Computed values

PbTi$_2$SnO$_6$ in Fm-3m; SevenNet-l3i5 (machine-learned potential) (remark: without LO-TO splitting); highest zone-center phonon frequency 788 cm⁻¹
NbSe in Cmcm; PBEsol; density of states within about 0.4 eV of the Fermi level 0.692 states/eV per atom; shear modulus (Hill average) 84.09 GPa; Young's modulus (Hill average) 215.7 GPa; Poisson's ratio (Hill average) 0.283; longitudinal speed of sound in a polycrystal 5.794 km/s; transverse speed of sound in a polycrystal 3.190 km/s